DFT results

- near-interface V_N in a SiO$_2$/Si$_3$N$_4$ stack, 5.0 Å from interface 2 in a-Si$_3$N$_4$, coordinated by 3 Si: TASK (remark: one site in one model; the glass itself may hold the carrier; the same calculation in HSE06 missed its lab check) (+1/-1) charge transition level above the VBM of amorphous Si$_3$N$_4$ 0.94 eV